Compound  System  Method  Remark  Result
the aqueous cleavage of the Ti-O bond of TiF3-OTi(OH)3 (a cluster model of TiO2) by OH⁻  3 further explicit waters, etchant at 1 mol/L, hydrolysis  LC-ωPBE-D3(BJ)/SMD//B3LYP-D4  this method missed its lab check; includes the metal's uptake of water; the metal may hold too few waters; forms with a further bridge, which can be much lower, were left out  reactant-complex free energy at 25 °C, referenced to the free reactants -80.7 kJ mol⁻¹; free energy barrier to Ti–O bond breaking measured from the isolated reactants at 25 °C -36.0 kJ mol⁻¹; relative free energy of the product complex (PC) at 25 °C, with the sum of the isolated reactants set to zero -60.4 kJ mol⁻¹
Si(SiH3)(SnH3)(OH)-H + CH3CO3H reaction in water (Si-H bond oxidation, SiGeSn cluster model)  multistep oxidation in 1 M etchant with 3 extra explicit solvent waters  ωB97M-V/C-PCM//B3LYP-D4  this method missed its lab check  reactant-complex free energy at 25 °C, referenced to the free reactants 25.2 kJ mol⁻¹; free energy of activation from the separated reactants to the first transition state at 25 °C (Si–O bond formation with 2 hydrogen transfers) 78.7 kJ mol⁻¹; Gibbs free energy of the intermediate (adduct) relative to the separated reactants at 25 °C 68.1 kJ mol⁻¹; ΔG(25 °C) for separated reactants → TS2 (Si–H and O–O cleavage with H–O formation and H transfer) 120.5 kJ mol⁻¹; relative free energy of the product complex (PC) at 25 °C, with the sum of the isolated reactants set to zero -420.6 kJ mol⁻¹
aqueous Si(OH)3-CH2SiH3 + H2O reaction (Si–C cleavage, cluster model of SiC or SiCO)  associative reaction in pure water with 3 more waters included explicitly  ωB97M-V/C-PCM//B3LYP-D4  this method missed its lab check  reactant-complex free energy at 25 °C, referenced to the free reactants 10.4 kJ mol⁻¹; Gibbs free energy of the intermediate (adduct) relative to the separated reactants at 25 °C 116.2 kJ mol⁻¹; Gibbs free energy change from the separate reactants to transition state 2 (Si–C bond rupture with 2 H transfers) at 25 °C 191.3 kJ mol⁻¹; relative free energy of the product complex (PC) at 25 °C, with the sum of the isolated reactants set to zero -68.5 kJ mol⁻¹
aqueous oxidation of the Si-H bond of Si(OH)-H on an edge of a ten-atom cage cut from silicon and capped with H, as on a (100) face (a cluster model of silicon) by H2O2  multistep oxidation in 1 M etchant with 3 extra explicit solvent waters  ωB97M-V/C-PCM//B3LYP-D4  this method missed its lab check  reactant-complex free energy at 25 °C, referenced to the free reactants 27.2 kJ mol⁻¹; Gibbs free energy of the intermediate (adduct) relative to the separated reactants at 25 °C 79.8 kJ mol⁻¹; ΔG(25 °C) for separated reactants → TS2 (Si–H and O–O cleavage with H–O formation and H transfer) 126.6 kJ mol⁻¹; relative free energy of the product complex (PC) at 25 °C, with the sum of the isolated reactants set to zero -422.1 kJ mol⁻¹
Ga–O scission by H3PO4(aq) in a cluster model of In, Ga, Zn or Sn oxide such as IGZO or ITO (Ga(OH)2(H2O)–OSn(OH)3)  pathway with the entering group first bound to the metal, at 1 M etchant with 3 more explicit waters  r²SCAN-D4/SMD//B3LYP-D4  this method missed its lab check; includes the metal's uptake of water; the metal may hold too few waters; forms with a further bridge, which can be much lower, were left out  reactant-complex free energy at 25 °C, referenced to the free reactants -86.3 kJ mol⁻¹; ΔG‡(TS1) vs. separated reactants (Ga–O formation + H transfer, 25 °C) -79.3 kJ mol⁻¹; relative free energy of the pre-cleavage intermediate carrying a new non-aqua ligand on the metal (25 °C, sum of isolated reactants set to zero) -104.9 kJ mol⁻¹; relative free energy of the product complex (PC) at 25 °C, with the sum of the isolated reactants set to zero -84.1 kJ mol⁻¹
acid hydrolysis of the Ge–N bond by aqueous H3O⁺ in the Ge(OH)3-NH2 cluster model of an oxidized germanium nitride surface  3 extra explicit H2O, [etchant] = 1 M, associative pathway  r²SCAN-D4/SMD//B3LYP-D4  this method missed its lab check  reactant-complex free energy at 25 °C, referenced to the free reactants -15.6 kJ mol⁻¹; Gibbs energy of activation Δ‡G for TS1 measured from the isolated reactants (formation of the Ge-O bond, 25 °C) -6.3 kJ mol⁻¹; relative Gibbs energy of intermediate 1 (adduct, 25 °C, separated reactants = 0) -33.1 kJ mol⁻¹; ΔG(IM2) relative to isolated reactants (adduct, T = 25 °C) -19.7 kJ mol⁻¹; ΔG‡ for Ge-N bond cleavage via TS3 measured from the separated reactants at 25 °C 11.9 kJ mol⁻¹; relative free energy of the product complex (PC) at 25 °C, with the sum of the isolated reactants set to zero -54.4 kJ mol⁻¹
the aqueous cleavage of the Si-Si bond of SiH(SiH3)2-SiH3 (a cluster model of silicon) by water  3 further explicit waters, in pure water, direct path with no adduct  LC-ωPBE-D3(BJ)/SMD//B3LYP-D4  this method missed its lab check  reactant-complex free energy at 25 °C, referenced to the free reactants 20.6 kJ mol⁻¹; Gibbs energy change ΔG at 25 °C on going from the separate reactants to the first transition state (in which Si–O forms, Si–Si breaks and H is transferred) 153.4 kJ mol⁻¹; Gibbs free energy change from the separated reactants to the bond-cleaved intermediate bearing a new group on the central atom at 25 °C 143.1 kJ mol⁻¹; relative free energy of the product complex (PC) at 25 °C, with the sum of the isolated reactants set to zero -22.0 kJ mol⁻¹
aqueous cleavage of the Hf-O bond of Hf(OH)3-OY(OH)2(H2O) (a cluster model of doped or mixed HfO2) by HF2⁻  pathway with the entering group first bound to the metal, at 1 M etchant with 3 more explicit waters  PBE0-D3(BJ)/SMD//B3LYP-D4  this method missed its lab check; includes the metal's uptake of water; the metal may hold too few waters; forms with a further bridge, which can be much lower, were left out  reactant-complex free energy at 25 °C, referenced to the free reactants -78.9 kJ mol⁻¹; Gibbs energy of activation Δ‡G for TS1 measured from the isolated reactants (formation of the Hf-F bond, 25 °C) -46.6 kJ mol⁻¹; Gibbs free energy of the first intermediate (bond intact, new non-water ligand on the metal) relative to the separated reactants at 25 °C -119.0 kJ mol⁻¹; relative free energy of the second transition structure (H transfer) at 25 °C, with the sum of the isolated reactants set to zero -88.2 kJ mol⁻¹; Gibbs energy of the 2nd intermediate with respect to the infinitely separated reactants at 25 °C (bond retained, new group other than water coordinated to the metal) -91.1 kJ mol⁻¹; relative free energy of the product complex (PC) at 25 °C, with the sum of the isolated reactants set to zero -128.4 kJ mol⁻¹
splitting of the silicon model compound Si(SiH3)(OH)F-SiH3 at the Si-Si bond by the HF2⁻ anion in water  3 extra explicit H2O, [etchant] = 1 M, associative pathway  LC-ωPBE-D3(BJ)/SMD//B3LYP-D4  this method missed its lab check  reactant-complex free energy at 25 °C, referenced to the free reactants 21.0 kJ mol⁻¹; ΔG‡(TS1) vs. separated reactants (Si–F formation + H transfer, 25 °C) 28.9 kJ mol⁻¹; relative Gibbs energy of intermediate 1 (adduct, 25 °C, separated reactants = 0) 13.2 kJ mol⁻¹; Gibbs free energy ΔG at 25 °C of the second transition state, in which the Si–Si bond breaks, referenced to infinitely separated reactants 74.9 kJ mol⁻¹; relative free energy of the bond-cleaved second intermediate bearing a new group on its center (25 °C, sum of isolated reactants set to zero) 64.9 kJ mol⁻¹; Gibbs free energy of TS3 (2 H transfers) relative to the separated reactants at 25 °C 63.7 kJ mol⁻¹
the aqueous cleavage of the Si-N bond of Si(NH2)3-NHSi(NH2)3 (a cluster model of silicon nitride) by water (helped by H3PO4)  3 further explicit waters, etchant at 1 mol/L, associative path  r²SCAN-D4/SMD//B3LYP-D4  this method missed its lab check  reactant-complex free energy at 25 °C, referenced to the free reactants -44.9 kJ mol⁻¹; Gibbs energy of activation Δ‡G for TS1 measured from the isolated reactants (formation of the Si-O bond, 25 °C) -14.0 kJ mol⁻¹; relative Gibbs energy of intermediate 1 (adduct, 25 °C, separated reactants = 0) -37.5 kJ mol⁻¹; ΔG(IM2) relative to isolated reactants (adduct, T = 25 °C) -46.9 kJ mol⁻¹; ΔG‡ for H transfer via TS3 measured from the separated reactants at 25 °C -43.8 kJ mol⁻¹; ΔG(separated reactants → adduct IM3) at 25 °C -71.2 kJ mol⁻¹
the aqueous cleavage of the Si-Ge bond of Si(GeH3)(OH)2-GeH3 (a cluster model of SiGe) by OH⁻  3 further explicit waters, etchant at 1 mol/L, associative path  PBE0-D3(BJ)/SMD//B3LYP-D4  this method missed its lab check  reactant-complex free energy at 25 °C, referenced to the free reactants -14.8 kJ mol⁻¹; Gibbs energy of activation Δ‡G for TS1 measured from the isolated reactants (formation of the Si-O bond, 25 °C) 41.6 kJ mol⁻¹; relative Gibbs energy of intermediate 1 (adduct, 25 °C, separated reactants = 0) 7.3 kJ mol⁻¹; relative free energy of the bond-cleaved second intermediate bearing a new group on its center (25 °C, sum of isolated reactants set to zero) -38.7 kJ mol⁻¹; ΔG‡ for H transfer via TS3 measured from the separated reactants at 25 °C -24.2 kJ mol⁻¹; relative free energy of the product complex (PC) at 25 °C, with the sum of the isolated reactants set to zero -93.8 kJ mol⁻¹
the aqueous cleavage of the Ge-O bond of Ge(OH)3-OH by H3PO4  3 further explicit waters, etchant at 1 mol/L, associative path  ωB97M-V/C-PCM//B3LYP-D4  this method missed its lab check  reactant-complex free energy at 25 °C, referenced to the free reactants 6.4 kJ mol⁻¹; ΔG‡(TS1) vs. separated reactants (Ge–O formation + H transfer, 25 °C) 25.3 kJ mol⁻¹; relative Gibbs energy of intermediate 1 (adduct, 25 °C, separated reactants = 0) 25.8 kJ mol⁻¹; ΔG(IM2) relative to isolated reactants (adduct, T = 25 °C) 21.1 kJ mol⁻¹; Gibbs energy at 25 °C of the second transition state, where the germanium–oxygen bond breaks, referenced to infinitely separated reactants 18.6 kJ mol⁻¹; relative free energy of the product complex (PC) at 25 °C, with the sum of the isolated reactants set to zero 7.5 kJ mol⁻¹
acidic hydrolysis of Si(OH)F2-F with H3O⁺ in aqueous solution (Si–F bond scission)  3 extra explicit H2O, [etchant] = 1 M, associative pathway  ωB97M-V/SMD//B3LYP-D4  this method missed its lab check; probably too high, as the hydronium must stay beside the bond  reactant-complex free energy at 25 °C, referenced to the free reactants 30.8 kJ mol⁻¹; Gibbs energy of activation Δ‡G for TS1 measured from the isolated reactants (formation of the Si-O bond, 25 °C) 49.3 kJ mol⁻¹; relative Gibbs energy of intermediate 1 (adduct, 25 °C, separated reactants = 0) 44.9 kJ mol⁻¹; relative free energy of the second transition structure (H transfer) at 25 °C, with the sum of the isolated reactants set to zero 61.2 kJ mol⁻¹; ΔG(IM2) relative to isolated reactants (adduct, T = 25 °C) 45.1 kJ mol⁻¹; free energy of the third transition state (Si-F bond breaking with hydrogen transfer) with respect to the isolated reactants at 25 °C 76.8 kJ mol⁻¹
aqueous oxidation of the Si-H bond of SiH-H on an edge of a ten-atom cage cut from silicon and capped with H, as on a (100) face (a cluster model of silicon) by HO2⁻  multistep oxidation in 1 M etchant with 3 extra explicit solvent waters  ωB97M-V/SMD//B3LYP-D4  this method missed its lab check  reactant-complex free energy at 25 °C, referenced to the free reactants 26.9 kJ mol⁻¹; Gibbs energy of activation Δ‡G for TS1 measured from the isolated reactants (formation of the Si-O bond, 25 °C) 35.2 kJ mol⁻¹; Gibbs free energy of the intermediate (adduct) relative to the separated reactants at 25 °C 11.8 kJ mol⁻¹; relative free energy of the product complex (PC) at 25 °C, with the sum of the isolated reactants set to zero -412.8 kJ mol⁻¹
the aqueous cleavage of the Si-O bond of Si(CH(CH3)2)(OH)2-OSiH3 (a cluster model of a low-k film or a silane's monolayer) by HF with H3O⁺  3 further explicit waters, etchant at 1 mol/L, its parts already together, associative path  ωB97M-V/C-PCM//B3LYP-D4  this method missed its lab check  reactant-complex free energy at 25 °C, referenced to the free reactants 34.2 kJ mol⁻¹; free energy of activation from the separated reactants to the first transition state at 25 °C (Si–F bond formation with 2 hydrogen transfers) 68.3 kJ mol⁻¹; relative Gibbs energy of intermediate 1 (adduct, 25 °C, separated reactants = 0) 26.0 kJ mol⁻¹; relative free energy of the second transition structure (H transfer) at 25 °C, with the sum of the isolated reactants set to zero 49.1 kJ mol⁻¹; ΔG(IM2) relative to isolated reactants (adduct, T = 25 °C) 45.2 kJ mol⁻¹; ΔG‡ for H transfer via TS3 measured from the separated reactants at 25 °C 46.9 kJ mol⁻¹
wet-etch step in which H2SO4 in water breaks the Sn-O bond of the SnO2 cluster model Sn(OH)3-OSn(OH)3  3 additional explicit water molecules, 1 M preassociated etchant, incoming ligand binds to the metal first  r²SCAN-D4/SMD//B3LYP-D4  this method missed its lab check; includes the metal's uptake of water; the metal may hold too few waters; forms with a further bridge, which can be much lower, were left out  reactant-complex free energy at 25 °C, referenced to the free reactants -109.5 kJ mol⁻¹; Gibbs energy of activation Δ‡G for TS1 measured from the isolated reactants (formation of the Sn-O bond, 25 °C) -87.6 kJ mol⁻¹; Gibbs free energy of the first intermediate (bond intact, new non-water ligand on the metal) relative to the separated reactants at 25 °C -146.4 kJ mol⁻¹; Gibbs energy of the 2nd intermediate with respect to the infinitely separated reactants at 25 °C (bond retained, new group other than water coordinated to the metal) -98.1 kJ mol⁻¹; ΔG‡ for Sn-O bond cleavage via TS3 measured from the separated reactants at 25 °C -93.2 kJ mol⁻¹; relative free energy of the product complex (PC) at 25 °C, with the sum of the isolated reactants set to zero -99.1 kJ mol⁻¹